Simulation summary

[PBEsol on r2SCAN geometries] Pd2Si (space group P-62m), Mo in solid solution, rich limits set by the pure elements or spontaneous vacancies, ignoring other compounds (remark: the same calculation in r2SCAN missed its lab check): equilibrium activation energy for diffusion by the Pd vacancy mechanism, relative to its most stable site (Pd-rich limit) = 3.50 eV, activation energy for Pd-vacancy-mediated diffusion at equilibrium under Si-rich conditions, referenced to the most stable site = 1.96 eV